DFT results

Compound, Case, Theory, Minimum I(molecule)–Ru(surface) distance [angstrom], "Closest Hf···N contact, Hf of the molecule to N of an inhibitor [angstrom]", Vertical distance of the precursor's Hf above the undisturbed layer's highest heavy atom [angstrom], net Bader charge of the adsorbed molecule [e]
bare Ru(0001) slab, "HfI4 adsorbed on a full inhibitor layer of aniline (bound by aniline → C6H6N* + ½ H2; 1.9 per nm²), surface cell area 1.57 nm²", r²SCAN+rVV10, 2.75, 2.21, 2.1, 0.09